DFT results

Compound, Space group, Theory, Result
KMoO2F3, Imma, r2SCAN, effective mass of holes in the a direction 1.5 m_e
ScTeCl, Pmmn, r2SCAN+rVV10, effective mass of holes in the a direction 0.18 m_e; hole effective mass along b 0.41 m_e; effective mass of holes in the c direction 14 m_e
AgPd(SO4)2, No. 12, r2SCAN, hole effective mass at 9° from [10−1] 0.89 m_e; hole effective mass along b 2.4 m_e; hole effective mass at 17° from [101] 4.3 m_e
rubidium iron molybdate (RbFeMo2O8), No. 147, r2SCAN+U, in-plane (ab) hole effective mass 5.1 m_e
Na2BiInTe4, No. 10, r2SCAN+rVV10, hole effective mass along b 0.37 m_e; hole effective mass at 2° from the normal to the bc plane 0.66 m_e; m* of holes at 2° from the c-axis 2.1 m_e
Rb(O2)3, No. 15, r2SCAN, hole effective mass mh* at 6° from [100] 3.2 m_e; hole effective mass at 6° from the c* axis 21 m_e
K2LaYTe4, No. 10, r2SCAN+rVV10, effective mass of holes in the a direction 0.46 m_e; hole effective mass along b 0.51 m_e; effective hole mass along the ab-plane normal 2.3 m_e
LiSrBiS3, No. 11, r2SCAN, hole effective mass at 18° from [101] 0.83 m_e; hole effective mass along b 1.4 m_e; hole effective mass at 17° from [10−1] 3.6 m_e
KLiICl, P3m1, r2SCAN+rVV10, in-plane (ab) hole effective mass 1.3 m_e; effective mass of holes in the c direction 13 m_e
MgMo3S4, P-1, r2SCAN, hole effective mass at 17° from the c* axis 1.3 m_e; hole effective mass mh* at 15° from [100] 2.1 m_e; effective mass of holes at 23° to the b-axis 2.9 m_e
C4H9N7, No. 11, r2SCAN+rVV10, hole effective mass along b 4.5 m_e; m* of holes at 2° from the c-axis 17 m_e
C9H12CuN4O6, P-1, r2SCAN+rVV10, mh* along [011] 6.6 m_e
RbScTe2, No. 194, r2SCAN+rVV10, in-plane (ab) hole effective mass 0.34 m_e; effective mass of holes in the c direction 48 m_e
BaGa2SnS6, No. 15, r2SCAN+rVV10, hole effective mass at 15° from the normal to the bc plane 0.88 m_e; hole effective mass along b 1.9 m_e; m* of holes at 15° from the c-axis 2.6 m_e
Li2TlVSe4, No. 121, r2SCAN+rVV10, in-plane (ab) hole effective mass 0.45 m_e; effective mass of holes in the c direction 0.73 m_e
Rb2Na3H5, No. 12, r2SCAN, m* of holes at 3° from the c-axis 2.1 m_e; hole effective mass along b 3.5 m_e; hole effective mass at 3° from the normal to the bc plane 7.3 m_e
Cu2HfTe2S, No. 12, r2SCAN, hole effective mass along b 0.14 m_e; hole effective mass at 3° from the c* axis 1.2 m_e; hole effective mass mh* at 3° from [100] 2.3 m_e
Fe3Pa(BO3)4, No. 1, r2SCAN+U, effective mass of holes in the a direction 34 m_e
C10H5FN2, P-1, r2SCAN+rVV10, hole effective mass at 20° from [101] 1.7 m_e; effective mass of holes at 2° to the b-axis 3.7 m_e; hole effective mass at 17° from [10−1] 10 m_e
Tl3UNp2Te6, C2/m, r2SCAN+rVV10, hole effective mass mh* at 3° from [100] 0.66 m_e; hole effective mass along b 0.79 m_e; hole effective mass at 3° from the c* axis 8.1 m_e
CsAgCdBr4, P21/m, r2SCAN+rVV10, hole effective mass along b 0.54 m_e; m* of holes at 2° from the c-axis 32 m_e
CuAu2F12, C2/c, r2SCAN, hole effective mass at 20° from the c* axis 15 m_e; hole effective mass along b 37 m_e
Sm2PdO4, No. 64, r2SCAN, effective mass of holes in the c direction 1.4 m_e; hole effective mass along b 1.4 m_e; effective mass of holes in the a direction 49 m_e
C15H10N2S, No. 2, r2SCAN+rVV10, hole effective mass at 30° from [1−11] 8.6 m_e; hole effective mass at 17° from [110] 16 m_e; hole effective mass at 18° from [10−1] 26 m_e